| compound | symmetry | case | method | remark | result |
|---|---|---|---|---|---|
| YScAl2 | P4/mmm | (100) surface, ending in half a plane of Al over YSc | r2SCAN meta-GGA | - | work function 3.90 eV |
| perovskite Ti3AlN(100) surface | - | outermost layer TiAl, subsurface Ti2N | r2SCAN meta-GGA | - | work function 4.04 eV |
| BaSr3Ni | Pmn21 | - | r²SCAN+rVV10 | - | energy of formation 0.04 eV per atom |
| CaY2ZrO6 | R3, #146 | Y vacancy (V_Y), site at 0 0 0.72, multiplicity 3, Wyckoff letter a | HSE06 hybrid DFT | - | transition level above valence band (+1/0) 1.21 eV; transition level below conduction band (+1/0) 5.02 eV |
| Ba2CuAu | R3m, #160 | - | r²SCAN+rVV10 | - | computed band gap 0.00 eV |
| Cu2HgSnTe2Se2 | C2, #5 | Se vacancy (V_Se), optimal growth conditions for forming the defect | r²SCAN+rVV10 with HSE06 band edges | - | formation energy with Fermi level at valence band top (charge 0) 0.90 eV; formation energy with Fermi level at valence band top (charge -2) 2.19 eV |
| cesium tetrathiotungstate(100) surface | Pnma, #62 | outermost layer CsS2, subsurface S, half a layer of W and CsS | r²SCAN+rVV10 | - | outer atoms move out from slab middle (S) 0.00 Å; outer atoms move out from slab middle (Cs) 0.12 Å |
| chalcopyrite ZnSiSb2 | - | P dopant on a Si site (P_Si), optimal growth conditions for forming the defect | r²SCAN+rVV10 with HSE06 band edges | - | formation energy with Fermi level at valence band top (charge +1) 1.02 eV; formation energy with Fermi level at valence band top (charge 0) 1.66 eV; formation energy with Fermi level at valence band top (charge -1) 2.57 eV; formation energy with Fermi level at valence band top (charge -2) 3.85 eV |
| Sc4In2O9 | P-3c1, #165 | N dopant on an O site (N_O), Wyckoff position 6f (0.31, 0, 0.25) | r²SCAN with HSE06 band edges | further charges may be stable | emission width at 300 K (electron capture at charge 0) 0.62 eV |
| FeSi-type RuSi | P213 | In on Si's site | r²SCAN with HSE06 band edges | - | transition level above valence band (0/-1) 0.01 eV; transition level below conduction band (0/-1) 0.73 eV |
| GdGa0.625Sc0.375O3 | Pnma | random alloy | HSE06 hybrid DFT | - | computed band gap 6.11 eV |
| HfV2(110) surface | I4_122, #98 | outermost layer 2 V, subsurface Hf and, on the other side, outermost layer Hf, subsurface 2 V | r2SCAN meta-GGA | - | mean surface energy 2.36 J/m²; mean tensile surface stress averaged over directions 0.7 N/m |
| KZn(HPO4)(H2PO4)·H2O(001) surface | P-1, #2 | outermost layer H, subsurface H2O2, from the bulk band edges | HSE06 hybrid DFT | - | ionization potential 8.16 eV |
| GeAs2O4 | P2_1/c, #14 | Ga dopant on a Ge site (Ga_Ge) | r²SCAN with HSE06 band edges | - | unpaired electrons (charge +1) 0.00; unpaired electrons (charge 0) 1; unpaired electrons (charge -1) 0.00 |
| MgTe0.5Se0.5 | P63mc | random alloy | r²SCAN+rVV10 | - | energy of formation -1.23 eV per atom |
| stillwellite-type barium borophosphate | - | neutral B vacancy (V_B), at the B-rich extreme | r2SCAN meta-GGA | - | unrelaxed formation energy 11.80 eV; change of net moment 1 μB |